OH-functionalized amorphous SiO2 at 4.1 OH/nm², etch step (*O)2SiF2 + FNO(g) → (*O)SiF3 + *ONO (FNO breaking the Si-O back bond; once the site has reacted with 1 HF), 1.45 nm² slab cell, reaction at the Si with starting bonds of 1.57 and 1.58 Å to F and 1.60 and 1.61 Å to O, of which the 1.61 Å one is cleaved; RPBE//r2SCAN+rVV10 (remark: not checked against measurements; one patch of a glass that a learned potential made; one site of one small amorphous model; the surface is metastable, as it has a lower form); E_ads of the reactant (negative if bound): -0.14 eV; E(product) − E(separated reactants): -0.12 eV; ΔEr for the best of the sites examined (separated reactants to product): -0.08 eV
Si0.5Ge0.5(100)-(2×1) with its dimer atoms each bearing one H, etch step (*Ge)2(*SiH)GeH + Cl2(g) → (*Ge)2GeHCl + *SiHCl (Cl2 breaking the Ge-Si dimer bond), periodic surface cell, 1.22 nm² in area; HSE06-D3(BJ)//r2SCAN+rVV10 with a ωB97M-V cluster correction (remark: not checked against measurements; one random arrangement of the alloy); reactant adsorption energy before reaction (negative means binding): -0.15 eV; E(product) − E(separated reactants): -3.36 eV
F-terminated Si(111) with one F per top-layer Si atom, etch step (*Si)3Si• + IF5(g) → (*Si)3SiF + IF4(g) (the dangling bond taking F from IF5), periodic surface cell, 1.15 nm² in area; RPBE//r2SCAN+rVV10 (remark: not checked against measurements); reactant adsorption energy before reaction (negative means binding): 0.18 eV; net reaction energy including product desorption, relative to the separated reactants: -1.91 eV; reaction energy before product desorption, relative to the separated reactants: -1.37 eV; product desorption energy: -0.55 eV
AlN(10-10) passivated with NH2 on Al and H on N, one on each top-layer atom, reaction N-H* + AlMe3 → N-AlMe2* + CH4 (first ligand exchange), slab model with a 0.93 nm² lateral cell; r2SCAN+rVV10 (remark: not checked against measurements); reactant adsorption energy (negative if bound): -1.47 eV; reaction energy for the lowest-energy site found, between separated reactants and separated products: -2.60 eV
Ge(111) surface with each topmost Ge atom bonded to one H atom, etch step (*Ge)SiHF2 + H2O(g) → *GeH + SiHF2(OH)(g) (H2O breaking the last Si-Ge back bond), simulation box with 1.25 nm² in-plane area; HSE06-D3(BJ)//r2SCAN+rVV10 with a CCSD(T) cluster correction (remark: not checked against measurements); E_ads of the reactant (negative if bound): -0.19 eV; energy of the separated products relative to the separated reactants: -0.88 eV; energy of the adsorbed products relative to the separated reactants: -1.08 eV; desorption energy of the gas-phase product: 0.20 eV
bare m-HfO2(-111) surface, ligand transfer O* + CF4 → O-CF3* + F*, which hands F to a top Hf atom (originally bonded to 6 O), periodic surface cell, 1.31 nm² in area; HSE06-D3(BJ)//r2SCAN+rVV10 (remark: not checked against measurements); reactant adsorption energy before reaction (negative means binding): -0.28 eV; E(product) − E(separated reactants): -2.07 eV
(0001)-oriented α-Al2O3 with a hydroxylated surface, 15.3 bridge-bonded OH per nm², reaction O-H* + SiMe2(NMe2)2 → O-SiMe2(NMe2)* + HNMe2 (first ligand exchange), slab model with a 1.37 nm² lateral cell; HSE06-D3(BJ)//r2SCAN+rVV10 (remark: not checked against measurements); reactant adsorption energy (negative if bound): -0.91 eV; overall reaction energy, from separated reactants to separated products: -1.04 eV; reaction energy ΔE, separated reactants → adsorbed products (before desorption): -1.56 eV; desorption energy of the gaseous product: 0.51 eV
β-Si3N4(0001) with 6.0 NH2 and 6.0 NH per nm², reaction N-H* + Ti(OiPr)4 → N-Ti(OiPr)3* + iPrOH (first ligand exchange), 1.50 nm² cell; ωB97M-V//r2SCAN+rVV10 (remark: not checked against measurements); reactant adsorption energy (negative if bound): -1.15 eV; overall reaction energy, from separated reactants to separated products: -0.05 eV; reaction energy for the lowest-energy site found, between separated reactants and separated products: -0.16 eV; reaction energy ΔE, separated reactants → adsorbed products (before desorption): -0.65 eV; desorption energy of the gaseous product: 0.60 eV
otherwise uncovered (11-20) surface of GaN, reaction NH3(g) + C2H5* → NH2* + C2H6(g) (exchange with a surface group; the molecule's H atom bonds to the surface group's C atom, and the rest of the molecule stays on the surface) at a surface Ga atom, H adsorbed on a neighbouring N atom, 1.14 nm² slab cell; ωB97M-V//r2SCAN+rVV10 (remark: not checked against measurements); reactant adsorption energy (negative if bound): -1.43 eV; overall reaction energy, from separated reactants to separated products: -0.44 eV; reaction energy ΔE, separated reactants → adsorbed products (before desorption): -0.86 eV; desorption energy of the gaseous product: 0.42 eV
otherwise H-covered Si(001)-2×1, reaction Ge2H6(g) → GeH3* + GeH3* (dissociative adsorption; GeH3 goes to the Si atom and GeH3 to the C atom) at the two atoms of one dimer (bare Si and bare C), 2.36 nm² cell; ωB97M-V//r2SCAN+rVV10 with a CCSD(T) cluster correction (remark: not checked against measurements); reactant adsorption energy (negative if bound): -0.34 eV
hydroxylated rutile SnO2(110) with 4.7 terminal and 4.7 bridging OH groups per nm², reaction O-H* + GaEt3 → O-GaEt2* + C2H6 (first ligand exchange), slab model with a 1.29 nm² lateral cell; HSE06-D3(BJ)//r2SCAN+rVV10 (remark: not checked against measurements; sensitive to the slab's thickness); reactant adsorption energy (negative if bound): -1.08 eV
bare β-Ga2O3(010), ligand transfer O* + BBr3 → O-BBr2* + Br*, which hands Br to a top Ga atom (originally bonded to 3 O), 1.37 nm² cell; ωB97M-V//r2SCAN+rVV10 (remark: not checked against measurements; the surface is metastable, as it has a lower form); reactant adsorption energy before reaction (negative means binding): -2.79 eV; E(product) − E(separated reactants): -4.72 eV; E_rxn at the lowest-energy site found, separated reactants → product: -4.74 eV